First-principles data

Nb2H (#12) was studied in GGA-PBEsol, where its near-Fermi-level density of states (DOS, window half-width ≈ 0.2 eV) equals 0.566 states/eV per atom, its mean Fermi velocity ⟨vF⟩ equals 4.986 10⁵ m/s, its GH equals 50.57 GPa, its polycrystalline Young's modulus (Hill) equals 139.7 GPa, its orientationally averaged unscreened plasma frequency equals 6.417 eV and its bulk resistivity × MFP, directional mean equals 7.897 10⁻¹⁶ Ω m².